Computed values

When the etch step (*Si)(*SiH)2SiF + HF(g) → (*SiH)2SiF2 + *SiH (HF breaking the Si-Si back bond) on Si(110) with a monolayer of H (one on each outermost Si atom) (in-plane cell area of 1.25 nm²) is calculated with RPBE//r2SCAN+rVV10 (remark: r2SCAN+rVV10 missed its lab check on barriers), the activation barrier (from the adsorbed state) is 1.87 eV, the transition-state energy (relative to the separated reactants) is 1.79 eV and the reverse barrier is 2.45 eV.
We ran rev-vdW-DF2//r2SCAN+rVV10 on the reaction O-HfCl3* + iPrOH → O-HfCl2(OiPr)* + HCl (co-reactant's ligand exchange; following O-H* + HfCl4 → O-HfCl3* + HCl; the grafted Hf is bonded to one O and one OH of the surface) on silanol-terminated SiO<sub>2</sub>(101) in the α-cristobalite structure, α<sub>OH</sub> = 4.9 OH/nm² (single silanols only) (surface supercell of 1.63 nm²) (remark: r2SCAN+rVV10 missed its lab check on barriers) and found that its activation barrier (from the adsorbed state) is 0.89 eV, its transition-state energy (relative to the separated reactants) is -0.24 eV, its reverse barrier (from the adsorbed products) is 0.10 eV and its overall barrier (largest rise from any state to a later one, desorption included) is 1.11 eV.